| Formula | Symmetry | Case | Method | Result |
|---|---|---|---|---|
| tetragonal TaPdPtNi | P4/nmm | 1 + 1 superlattice | r²SCAN | average volume per atom 14.4 Å³ per atom |
| rhombohedral Zr<sub>2</sub>Fe<sub>3</sub>W | R-3m | - | GGA-PBEsol | heat of formation -0.24 eV/atom |
| orthorhombic Nb<sub>2</sub>Ti<sub>2</sub>MoWCo<sub>2</sub> | Pma2 | 2 + 2 superlattice | GGA-PBEsol | heat of formation -0.15 eV/atom |
| tetragonal LiCuAl<sub>2</sub>Se<sub>2</sub>S<sub>2</sub> | P-4 | 2 + 2 superlattice | PET-OMat-S (machine-learned potential) | average volume per atom 20.9 Å³ per atom |